DFT results

Crystal & Space group & System & Functional & Remark & Result \\
\hline
Sc$_2$HfN$_2$ & #166 & - & vdW-DF2 & - & N(E) within ~0.4 eV of E$_F$ 0.591 states/eV per atom \\
rock-salt titanium carbide & #225 & Cr substitutional on Ti, 3.7% Cr & HISS & - & N(E) within ~0.4 eV of E$_F$ 0.137 states/eV per atom \\
nickel aluminate & #141 & - & r2SCAN-L & - & N(E) within ~0.4 eV of E$_F$ 0.424 states/eV per atom; spin polarisation of the electronic states near the Fermi level -100 %; maximum site-projected spin moment 1.600 μB \\
Nb$_4$MoSi$_3$ & #15 & neutral vacant Mo site, 32-atom cell & HSE03 & - & N(E) within ~0.4 eV of E$_F$ 0.507 states/eV per atom \\
rutile iridium oxide & - & C substitutional on O, 3.12% C & HSE06 & - & N(E) within ~0.4 eV of E$_F$ 0.359 states/eV per atom \\
IrRh$_6$Co$_7$ & #156 & Cu substitutional on Co (site 7 of 7), 4.76% Cu & OFR2 & - & N(E) within ~0.4 eV of E$_F$ 1.191 states/eV per atom; spin polarisation of the electronic states near the Fermi level -10.38 %; total magnetic moment per cell 41.24 μB; maximum site-projected spin moment 1.875 μB \\
Hf$_3$Ta$_2$NbC$_6$ & #2 & neutral interstitial C, 24-atom cell & OFR2 & - & N(E) within ~0.4 eV of E$_F$ 0.246 states/eV per atom \\
C40 VSi2 & P6222 & - & r2SCAN & - & N(E) within ~0.4 eV of E$_F$ 0.441 states/eV per atom \\
Ti$_5$Al$_2$C$_2$N & #166 & neutral vacant Al site, 40-atom cell & r2SCAN & - & N(E) within ~0.4 eV of E$_F$ 0.447 states/eV per atom \\
Mg$_9$InSn$_2$ & #123 & - & mBEEF & doubtful & N(E) within ~0.4 eV of E$_F$ 0.357 states/eV per atom \\
W$_2$MoReS$_8$ & #44 & neutral interstitial Mo, 24-atom cell & GFN1-xTB (tight binding) & doubtful: the cells may differ in a second way, such as a distortion that only some of them made, so their differences needn't come from the stated change & N(E) within ~0.4 eV of E$_F$ 0.402 states/eV per atom \\
HfW$_2$MoSi$_8$ & #69 & - & PBEsol & - & N(E) within ~0.4 eV of E$_F$ 0.291 states/eV per atom \\
Ru$_2$Cu$_7$Al$_3$ & #156 & - & BEEF-vdW & - & N(E) within ~0.4 eV of E$_F$ 0.518 states/eV per atom; isotropic shear modulus μ (Hill approximation) 38.14 GPa; Hill Young's modulus E$_H$ 104.9 GPa; stiffness matrix element C11 246.2 GPa; stiffness matrix element C12 97.91 GPa; stiffness matrix element C13 77.58 GPa \\
La$_8$Ge$_3$AsTe$_4$ & #166 & neutral vacant Te site (site 2 of 2), 32-atom cell & HSE06 & - & N(E) within ~0.4 eV of E$_F$ 0.321 states/eV per atom \\
Ti$_6$Sn$_2$O & #164 & neutral interstitial Sn, 27-atom cell & HSE06 & - & N(E) within ~0.4 eV of E$_F$ 0.544 states/eV per atom \\
fcc rhodium & - & Pb substitutional, 1 in 27 & PBEsol & - & N(E) within ~0.4 eV of E$_F$ 1.428 states/eV per atom \\
LaCuNiGe$_2$ & #67 & Al substitutional on Ge (5-fold site), 1 in 12 & HSE06 & - & N(E) within ~0.4 eV of E$_F$ 0.328 states/eV per atom \\
WPt$_2$ & #191 & - & PBEsol & - & N(E) within ~0.4 eV of E$_F$ 0.704 states/eV per atom \\
CrTi3TaC5 & R3m & W substituting for Cr, 1 in 4 & PBEsol & doubtful & N(E) within ~0.4 eV of E$_F$ 0.359 states/eV per atom; total magnetic moment per cell 4.265 μB; maximum site-projected spin moment 1.332 μB \\
La$_2$Cu$_3$Ga & #69 & neutral antisite La on the Cu sublattice (site 1 of 2), 36-atom cell & PBEsol & - & N(E) within ~0.4 eV of E$_F$ 0.753 states/eV per atom \\
Sc$_8$As$_3$Te$_3$Se & #166 & - & PBEsol & - & N(E) within ~0.4 eV of E$_F$ 0.533 states/eV per atom \\
Au$_6$Ag & #123 & - & LDA & - & N(E) within ~0.4 eV of E$_F$ 0.255 states/eV per atom \\
Sc$_6$P$_3$As$_2$Sb & #2 & Sr substitutional on Sc (next to 2 As, 3 P and 1 Sb), 1 in 18 & r2SCAN & - & N(E) within ~0.4 eV of E$_F$ 0.159 states/eV per atom \\
Sr$_3$GaO & #221 & - & HSE06 & - & N(E) within ~0.4 eV of E$_F$ 0.557 states/eV per atom \\